Computed values

| Compound | Space group | Functional | Result |
|---|---|---|---|
| Ba2Pt3NbO12 | C2 | DFT-r2SCAN | saturation magnetic polarisation Js 0.13 T; spin polarisation P(EF) -99 % |
| La5Rh3Al2 | I213 | DFT-r2SCAN | saturation magnetic polarisation Js 0.061 T; spin polarisation P(EF) 14 % |
| Ca2 Co5 Fe3 O24 Sr6 | No. 1 | r2SCAN+U | saturation magnetic polarisation Js 0.70 T; spin polarisation P(EF) 99 % |
| MgRhPt6 | P4/mmm | DFT-r2SCAN | saturation magnetic polarisation Js 0.22 T; spin polarisation P(EF) -16 % |
| Na3MnSc2Se6 | C2/m | DFT-r2SCAN | saturation magnetic polarisation Js 0.17 T; spin polarisation P(EF) 100 % |
| ScTi2 | Pmmn | DFT-r2SCAN | saturation magnetic polarisation Js 0.041 T; spin polarisation P(EF) 4 % |
| Ga1 Ir2 Ni1 | No. 225 | DFT-r2SCAN | saturation magnetic polarisation Js 0.43 T; spin polarisation P(EF) -64 % |
| Gd2 Ni1 O6 Pt1 | No. 14 | r2SCAN+U | saturation magnetic polarisation Js 0.20 T |